{"compound": "ordered Sr0.5Ca0.5N2", "space_group": "C2, #5", "system": "+2% [010] uniaxial strain, lateral dimensions fixed", "method": "MACE-MPA-0 (machine-learned potential)", "remark": "without LO-TO splitting", "highest-frequency Γ mode without LO–TO splitting [1/cm]": 1466}